First-principles data

According to LAK, AlTiAu₂ (Fm3̄m) (r2SCAN-optimized geometry) (remark: the lattice has imaginary phonons at 295 K in one or more functionals) has a Sharvin conductance per unit area through the (001) plane of 0.535 ×10¹⁵ S/m², a Sharvin conductance per unit area through the (110) plane of 0.552 ×10¹⁵ S/m² and a Sharvin conductance per unit area through the (111) plane of 0.588 ×10¹⁵ S/m². At the hybrid DFT (HSE06) level, C15 CaAl₂ (remark: not checked against measurements) shows a Sharvin conductance per unit area through the (001) plane of 0.662 ×10¹⁵ S/m², a Sharvin conductance per unit area through the (110) plane of 0.658 ×10¹⁵ S/m², a Sharvin conductance per unit area through the (111) plane of 0.611 ×10¹⁵ S/m² and an orientation-averaged ballistic conductance per unit area of 0.655 ×10¹⁵ S/m². At the DFT (PBEsol) level, CuSr (P6₃/mmc) (r2SCAN-optimized geometry) (remark: without dispersion, so weakly bound layers or chains may lie too far apart) shows a Sharvin conductance per unit area through the (0001) plane of 0.349 ×10¹⁵ S/m², a Sharvin conductance per unit area through the (101̄0) plane of 0.341 ×10¹⁵ S/m², a Sharvin conductance per unit area through the (112̄0) plane of 0.341 ×10¹⁵ S/m² and a Sharvin conductance per unit area through the (101̄1) plane of 0.350 ×10¹⁵ S/m². At the LAK level, ReAl12 (Im-3) (r2SCAN structure) shows a Sharvin conductance per unit area through the (001) plane of 0.300 ×10¹⁵ S/m², a Sharvin conductance per unit area through the (110) plane of 0.316 ×10¹⁵ S/m² and a Sharvin conductance per unit area through the (111) plane of 0.314 ×10¹⁵ S/m². At the LAK level, NaBa2O (Cmme) (r2SCAN structure, axes a < c < b) (remark: without dispersion, so weakly bound layers or chains may lie too far apart) shows a Sharvin conductance per unit area through the (111) plane of 0.189 ×10¹⁵ S/m². According to hybrid DFT (HSE06), ZrCuGeAs (P4/nmm) (r2SCAN structure) has a Sharvin conductance per unit area through the (001) plane of 0.102 ×10¹⁵ S/m², a Sharvin conductance per unit area through the (100) plane of 0.242 ×10¹⁵ S/m², a Sharvin conductance per unit area through the (110) plane of 0.209 ×10¹⁵ S/m², a Sharvin conductance per unit area through the (101) plane of 0.230 ×10¹⁵ S/m² and a Sharvin conductance per unit area through the (111) plane of 0.204 ×10¹⁵ S/m². At the r2SCAN + spin-orbit coupling level, L10 TiGa (P4/mmm) (remark: not checked against measurements) shows a Sharvin conductance per unit area through the (001) plane of 0.611 ×10¹⁵ S/m², a Sharvin conductance per unit area through the (100) plane of 0.763 ×10¹⁵ S/m², a Sharvin conductance per unit area through the (110) plane of 0.829 ×10¹⁵ S/m², a Sharvin conductance per unit area through the (101) plane of 0.744 ×10¹⁵ S/m², a Sharvin conductance per unit area through the (111) plane of 0.815 ×10¹⁵ S/m² and an orientation-averaged ballistic conductance per unit area of 0.761 ×10¹⁵ S/m². According to DFT (r2SCAN), half-Heusler MgAuSn (F-43m) (remark: not checked against measurements) has a Sharvin conductance per unit area through the (001) plane of 0.624 ×10¹⁵ S/m², a Sharvin conductance per unit area through the (110) plane of 0.613 ×10¹⁵ S/m², a Sharvin conductance per unit area through the (111) plane of 0.636 ×10¹⁵ S/m² and an orientation-averaged ballistic conductance per unit area of 0.625 ×10¹⁵ S/m². According to DFT (r2SCAN), Y₅Ge₄ (Cmce) (r2SCAN-relaxed structure, b < c < a) has a Sharvin conductance per unit area through the (001) plane of 0.260 ×10¹⁵ S/m², a Sharvin conductance per unit area through the (100) plane of 0.0594 ×10¹⁵ S/m², a Sharvin conductance per unit area through the (010) plane of 0.253 ×10¹⁵ S/m², a Sharvin conductance per unit area through the (110) plane of 0.226 ×10¹⁵ S/m², a Sharvin conductance per unit area through the (101) plane of 0.235 ×10¹⁵ S/m² and a Sharvin conductance per unit area through the (011) plane of 0.266 ×10¹⁵ S/m². According to DFT (PBEsol), β-lithium aluminide (Fd3̄m) (r2SCAN-optimized geometry) has a Sharvin conductance per unit area through the (001) plane of 0.245 ×10¹⁵ S/m², a Sharvin conductance per unit area through the (110) plane of 0.244 ×10¹⁵ S/m² and a Sharvin conductance per unit area through the (111) plane of 0.238 ×10¹⁵ S/m². According to LAK, filled Re3B-type V₃PN (structure optimized with r2SCAN, axes chosen so that b > c > a) has a Sharvin conductance per unit area through the (001) plane of 0.665 ×10¹⁵ S/m², a Sharvin conductance per unit area through the (100) plane of 0.704 ×10¹⁵ S/m², a Sharvin conductance per unit area through the (010) plane of 0.491 ×10¹⁵ S/m², a Sharvin conductance per unit area through the (110) plane of 0.681 ×10¹⁵ S/m², a Sharvin conductance per unit area through the (101) plane of 0.702 ×10¹⁵ S/m² and a Sharvin conductance per unit area through the (011) plane of 0.611 ×10¹⁵ S/m². According to hybrid DFT (HSE06), Mg₂BaGe₂ (I4/mmm) (r2SCAN-optimized geometry) has a Sharvin conductance per unit area through the (001) plane of 0.101 ×10¹⁵ S/m², a Sharvin conductance per unit area through the (100) plane of 0.103 ×10¹⁵ S/m², a Sharvin conductance per unit area through the (110) plane of 0.109 ×10¹⁵ S/m², a Sharvin conductance per unit area through the (101) plane of 0.105 ×10¹⁵ S/m² and a Sharvin conductance per unit area through the (111) plane of 0.109 ×10¹⁵ S/m².